[r²SCAN] cubic N2H8AtCl (F-43m), pressure: 1.5 GPa: static dielectric constant = 8.4
[WC] tetragonal Pd2Ag2Al (I4/mmm) (remark: without LO-TO splitting): highest zone-center phonon frequency = 328 cm⁻¹